Simulation summary

## amorphous Ga-Sn-Zn oxide (Ga:Sn:Zn = 1:2:4)
HSE06 results
remark: a learned potential made the glass; not checked against measurements
⟨me*⟩: 0.269 m_e